Calculated properties

formula; system; theory; remark; result
amorphous InGaZnO4 (cooled at 270 K/ps); O atom (bonded to 2 In and 1 Zn at 1.96 to 2.10 Å), defect-free, quenched sample 8; r2SCAN meta-GGA; "such values missed their lab check; a learned potential made the glass"; "quadrupole coupling C_Q of ¹⁷O 5.88 MHz; field-gradient asymmetry η 0.75"
hydroxylated monoclinic HfO2(-111), with 2.3 terminal OH and 2.3 bridging OH per nm²; Si atom (bonded to 3 H, and to O of the surface) of intact adsorbed SiH4, coverage 0.76 per nm²; PBEsol ΔSCF on r2SCAN+rVV10 geometries; its lab check passed, but had no case like this; core-level Si 2p3/2 binding energy (from the vacuum level of the adsorbate-free surface, calibrated to one measured line) 105.87 eV
methylated amorphous SiO2 (a model of SiOCH), with 2.8 Si-CH3 and 1.4 OH per nm²; "reaction O-H* + Ru(acac)2(CO)2 → O-Ru(acac)(CO)2* + Hacac (Ru(acac)2(CO)2 = bis(acetylacetonato)dicarbonylruthenium) at a full inhibitor layer of bis(dimethylamino)dimethylsilane (bound by SiMe2(NMe2)2 + H* → SiC4H12N* + C2H7N; 0.7 per nm²), 1.45 nm² cell"; HSE06-D3(BJ)//r2SCAN+rVV10; "not checked against measurements; one patch of a glass that a learned potential made; the slab may have a lower form"; "reaction energy (from the separated reactants to the adsorbed products) 0.19 eV; reaction energy (from the separated reactants to the separated products) 1.33 eV"
adsorbed Pt 2-mer on O-modified Ru(0001) (2×2 adlayer, θ = 1/4, hcp threefold sites); minimum-energy configuration found, non-reacted with the surface; DFT (PBEsol); "the same calculation in r2SCAN+rVV10 missed its lab check; rests on an intact structure that is metastable against reacting with the surface"; "binding energy per atom against isolated adatoms (positive if bound) 0.18 eV; energy to detach one atom as an isolated adatom 0.36 eV; energy per atom relative to the bulk metal 1.10 eV"
dissociation of adsorbed CH2NC into adsorbed CHNC and H on Mo(111); -; r2SCAN+rVV10//rev-vdW-DF2; not checked against measurements; reaction energy (each species adsorbed separately) -0.38 eV